Calculated properties

gas-phase unimolecular decomposition of the YCl₂(NCO) cation to the YCl₂ cation and neutral NCO by ωB97M-V//ωB97X-D3(BJ) (remark: not checked against measurements) => 0 K dissociation energy 1.55 eV
gas-phase dissociation InH2(NMe3)⁻ → InH(NMe3)⁻ (as loosely held pieces) + H by ωB97M-V//ωB97X-D3(BJ) (remark: not checked against measurements) => 0 K dissociation energy 2.71 eV
the gas-phase dissociation FeH(CO)⁻ → FeH⁻ + CO by ωB97M-V//ωB97X-D3(BJ) (remark: not checked against measurements; spin-contaminated) => 0 K dissociation energy 1.27 eV
the gas-phase dissociation BH2(CO)⁺ → BH2 + CO⁺ by ωB97M-V//ωB97X-D3(BJ) (remark: not checked against measurements; unsure, as CCSD(T) disagrees) => 0 K dissociation energy 7.90 eV
gas-phase unimolecular decomposition of the SiCl₂(CO) cation to the SiCl₂ cation and neutral CO by ωB97M-V//ωB97X-D3(BJ) (remark: not checked against measurements) => 0 K dissociation energy 0.85 eV
gas-phase dissociation SbCl2(OEt)⁻ → SbCl2⁻ + OEt by ωB97M-V//ωB97X-D3(BJ) (remark: not checked against measurements; a ground state's spin is unsure; a structure keeps a stray imaginary mode) => 0 K dissociation energy 2.65 eV
gas-phase dissociation InHMe⁻ → InH⁻ + CH3 by ωB97M-V//ωB97X-D3(BJ) (remark: not checked against measurements) => 0 K dissociation energy 2.15 eV
the gas-phase dissociation Zr(SH)3⁺ → Zr(SH)2⁺ + SH by ωB97M-V//ωB97X-D3(BJ) (remark: not checked against measurements) => 0 K dissociation energy 3.74 eV
gas-phase unimolecular decomposition of the BCl₂(O₂CH) cation to the BCl₂ cation and neutral O₂CH by ωB97M-V//ωB97X-D3(BJ) (remark: not checked against measurements) => 0 K dissociation energy 2.35 eV
removal of one neutral NCO fragment from the free Sc(NCO)₃⁻ ion to leave Sc(NCO)₂⁻ by ωB97M-V//ωB97X-D3(BJ) (remark: not checked against measurements) => 0 K dissociation energy 5.49 eV
gas-phase dissociation TiF4(OH2)⁺ (in loosely held pieces) → TiF3(OH2) + F⁺ by ωB97M-V//ωB97X-D3(BJ) (remark: not checked against measurements; DFT may falsely share the charge between the ion's pieces) => 0 K dissociation energy 10.93 eV
removal of one neutral bromine atom from GaBr₃⁺ in vacuum to leave GaBr₂⁺ by ωB97M-V//ωB97X-D3(BJ) (remark: not checked against measurements) => 0 K dissociation energy 0.84 eV
anion dissociation (SbH₂(SiH₃)⁻ → SbH(SiH₃)⁻ + H, gas phase) by ωB97M-V//ωB97X-D3(BJ) (remark: not checked against measurements; the ion is at best metastable) => 0 K dissociation energy 0.91 eV
gas-phase dissociation Zn(EtCp)⁺ → Zn + EtCp⁺ by ωB97M-V//ωB97X-D3(BJ) (remark: not checked against measurements; a ground state's spin is unsure) => 0 K dissociation energy 1.19 eV
formation of the Cl⁺ fragment ion from gaseous AsFCl⁺ by neutral loss of AsF by ωB97M-V//ωB97X-D3(BJ) (remark: not checked against measurements) => 0 K dissociation energy 7.53 eV
the gas-phase dissociation SeH(SMe)⁺ → Se(SMe) + H⁺ by ωB97M-V//ωB97X-D3(BJ) (remark: not checked against measurements) => 0 K dissociation energy 7.90 eV
the gas-phase dissociation SiF(OH)2⁻ → Si(OH)2 + F⁻ by ωB97M-V//ωB97X-D3(BJ) (remark: not checked against measurements) => 0 K dissociation energy 2.81 eV
the gas-phase dissociation H3PO3⁺ → PO(OH)2 + H⁺, parent molecule: phosphonic acid by ωB97M-V//ωB97X-D3(BJ) (remark: not checked against measurements) => 0 K dissociation energy 6.76 eV
the gas-phase dissociation SbH2(NHMe)⁺ → SbH(NHMe)⁺ + H by ωB97M-V//ωB97X-D3(BJ) (remark: not checked against measurements) => 0 K dissociation energy 1.58 eV
gas-phase cleavage of SiF₃(NH₃)⁺ into SiF₃ and NH₃ with charge retention on NH₃ by ωB97M-V//ωB97X-D3(BJ) (remark: not checked against measurements) => 0 K dissociation energy 5.15 eV
gas-phase dissociation Se(OH)(OEt)⁺ → Se(OEt) + OH⁺ by ωB97M-V//ωB97X-D3(BJ) (remark: not checked against measurements) => 0 K dissociation energy 7.49 eV
the gas-phase dissociation Al(GeH3)Cl2⁻ → AlCl2 + GeH3⁻ by ωB97M-V//ωB97X-D3(BJ) (remark: not checked against measurements) => 0 K dissociation energy 2.52 eV
gas-phase dissociation SH(OMe)⁺ → SH⁺ + OCH3 by ωB97M-V//ωB97X-D3(BJ) (remark: not checked against measurements) => 0 K dissociation energy 4.10 eV
the gas-phase dissociation GaMe3(C2H4)⁻ → GaMe2(C2H4) + CH3⁻ by ωB97M-V//ωB97X-D3(BJ) (remark: not checked against measurements) => 0 K dissociation energy 3.05 eV